First-principles data

According to LDA, a (001) slab of orthorhombic calcium stannate (CaSnO3) in Pnma, No. 62 (8.4 Å slab) has an E_vac − E_CBM of 5.02 eV.
At the PBEsol level, a two-dimensional crystal of ZrPI (remark: doubtful) shows an E_vac − E_CBM of 4.81 eV.
At the PBEsol level, a (100) slab of orthorhombic ordered Hf0.5Zr0.5O2 in Pmmn, No. 59 (5.4 Å slab) shows an E_vac − E_CBM of 2.17 eV.
At the revPBE+D3(BJ) level, the (11-20) surface of InAlO3 in R3c (5.1 Å film) shows an E_vac − E_CBM of 4.31 eV.
According to r2SCAN, a two-dimensional crystal of hexagonal boron arsenide (BAs) in P6_3/mmc, No. 194 (2-layer-thick film) has an E_vac − E_CBM of 4.67 eV.
According to rSCAN, a two-dimensional crystal of Pb3SnS2Se2 (remark: doubtful) has an E_vac − E_CBM of 3.06 eV.
At the HSE06@PBE level, a two-dimensional crystal of trigonal H2ZnO2 in P-3m1, No. 164 (2-layer-thick film) shows an E_vac − E_CBM of 1.17 eV.
According to PBE+D3(BJ), a sheet of BiSbSTe2 in R3m (2 layers) (remark: doubtful) has an E_vac − E_CBM of 4.01 eV.
According to PBE, a (110) slab of gallite (copper gallium sulfide) (3.8 Å slab) has an E_vac − E_CBM of 3.72 eV.
According to PBEsol, a (010) slab of monoclinic ordered GeS0.25Se0.25Te0.5 in Cm, No. 8 (10.0 Å slab) has an E_vac − E_CBM of 4.17 eV.
At the RPBE level, a (11-20) slab of trigonal magnesium germanium nitride (MgGeN2) in P3m1, No. 156 (9.6 Å slab) shows an E_vac − E_CBM of 3.59 eV.
At the PBE level, a slab cut parallel to the (10-10) plane of scandium gallium nitride (Sc2GaN3) (~8 Å thick ({211} of the parent cubic lattice)) shows an E_vac − E_CBM of 3.36 eV.
According to PBEsol+D3, a (11-20) slab of trigonal indium gallium aluminum arsenide (InGaAlAs3) in P3m1, No. 156 (8.2 Å slab) has an E_vac − E_CBM of 4.08 eV.
At the r2SCAN level, a (110) slab of rock-salt lithium hydride (11.4 Å slab) shows an E_vac − E_CBM of 0.91 eV.
According to rev-vdW-DF2, a sheet of MgPb3O4 in I4mm (1 layer) (remark: doubtful) has an E_vac − E_CBM of 2.10 eV.
According to HSEsol, a (100) slab of monoclinic palladium platinum sulfide (PdPtS2) in P2/m, No. 10 (9.2 Å slab) has an E_vac − E_CBM of 5.13 eV.
According to PBE0@PBE, a (010) slab of orthorhombic Pb3SSe2 in Immm, No. 71 (9.1 Å slab) has an E_vac − E_CBM of 3.16 eV.
According to PBE+D3(BJ), a two-dimensional crystal of monoclinic BiSbS3 in Cm, No. 8 (2-layer-thick film) (remark: doubtful) has an E_vac − E_CBM of 4.91 eV.
At the PBEsol level, a two-dimensional crystal of germanium disulfide (GeS2) shows an E_vac − E_CBM of 4.17 eV.
According to PBE, a (11-20) slab of trigonal AlGaNP in P3m1, No. 156 (7.0 Å slab) has an E_vac − E_CBM of 4.27 eV.
At the PBEsol level, a (0001) slab of hexagonal strontium gallium nitride (Sr3GaN3) in P6_3/m, No. 176 (13.4 Å slab) shows an E_vac − E_CBM of 2.85 eV.
According to RPBE, a (110) slab of zinc-blende boron nitride (9.0 Å slab) has an E_vac − E_CBM of 4.17 eV. Measurements on BN (cubic, F-43m) find an electron affinity of -0.3 eV.
At the PBEsol level, a (010) slab of monoclinic zinc cadmium mercury telluride (Zn2CdHg3Te6) in Cm, No. 8 (13.4 Å slab) shows an E_vac − E_CBM of 4.16 eV.
At the LDA level, the (100) surface of In3Ga2As5 in I-4m2 (6.4 Å film) shows an E_vac − E_CBM of 4.64 eV.